First-principles data

GaN(000-1) with a ScNiSi overlayer / r2SCAN / interface energy: 1.23 J/m²
GaAs(100) with a W overlayer / r2SCAN / interface energy: 2.08 J/m²